According to an optimally tuned hybrid (PBE-based), BaBPO5 (P3_121, no. 152) has an optimally tuned short-range exact-exchange fraction of 36.1 % and a mean-square spread of the Wannier orbital chosen for optimal tuning of 1.86 Å².
At the an optimally tuned hybrid (PBE-based) level, KScSe2 (R-3m) shows an optimally tuned short-range exact-exchange fraction of 34.5 % and a mean-square spread of the Wannier orbital chosen for optimal tuning of 2.47 Å².